Simulation summary

HSE06 hybrid DFT predicts that PtNi15 in P-6m2 (remark: doubtful: it includes the strain energy of another functional's geometry) has an E_f of -0.08 eV/atom.
r2SCAN meta-GGA gives Cu2ZnZrSe4 in Aem2 an E_f of -0.70 eV/atom.
r2SCAN meta-GGA gives SrMgPd4Sn2 in R-3m an E_f of -0.68 eV/atom.
DFT (PBEsol) predicts that AgMn2SbTe4 in I-42m (remark: not the ground state) has an E_f of 0.11 eV/atom.
r2SCAN meta-GGA gives Ba2CuIrO6 in I4/m (remark: doubtful: it includes the strain energy of another functional's geometry) an E_f of -1.74 eV/atom.
DFT (PBEsol) gives AgScSi2 in P4/nmm an E_f of -0.35 eV/atom.
DFT-LDA gives Cu4PtSr in P-6m2 (remark: doubtful: it includes the strain energy of another functional's geometry) an E_f of -0.22 eV/atom.
MACE-MPA-0 (machine-learned potential) predicts that KAg2PO4 in I-42m has an E_f of -1.60 eV/atom.